Computed values

[r2SCAN meta-GGA] V5C4 [I4/m]: density ρ = 5.70 g/cc, cohesive energy E_c = 6.60 eV per atom, density of states at the Fermi level = 0.54 per eV per atom
[r2SCAN meta-GGA] LiScF4 [Cccm]: density ρ = 2.32 g/cc, energy relative to the most stable decomposition products = 30 meV/atom, cohesive energy E_c = 5.39 eV per atom